According to r2SCAN+rVV10, initially bare Si0.5Ge0.5(100), with buckled dimers (p(2×2)), after adsorbing 4.9 F per nm² (1.23 nm² cell) (remark: a rebuilt layer, which a real surface needn't reach; from a provisional projection; one random arrangement of the alloy) has a mean ICOHP of the intact back bonds to Ge, Si before the modification (surface Si bonded to 1 F of the added atoms) of -5.58 eV and a mean ICOHP of the intact back bonds to Ge, Si after the modification (surface Si bonded to 1 F of the added atoms) of -5.32 eV.